- rhombohedral TiSiC2 in No. 160, (11-20) slab, 7.9 Å film: DFT (PBEsol) ionization potential 4.30 eV
- anhydrite (CaSO4) in Cmcm, (100) surface, 7.0 Å film: DFT-LDA ionization potential 7.78 eV